## hexagonal trilithium arsenide (Li3As) (P6_3/mmc, hexagonal)
r²SCAN results
magnetic moment per atom: 0.00 μB per atom

## tetragonal Au2CaGe2 (I4/mmm, tetragonal)
r²SCAN results
magnetic moment per atom: 0.00 μB per atom

## triclinic VTe4I (P-1, triclinic)
r2SCAN+D4 results
magnetic moment per atom: 0.00 μB per atom

## cubic sodium metatantalate (Pm-3m, cubic)
r²SCAN results
magnetic moment per atom: 0.00 μB per atom